Calculated properties

crystal	symmetry	theory	closest Si–Si contact distance [Å]	nearest-neighbour bond length d(Ba–O) [Å]
monoclinic Ba$_3$SiO	C2/m, No. 12	r2SCAN+rVV10	2.46	2.51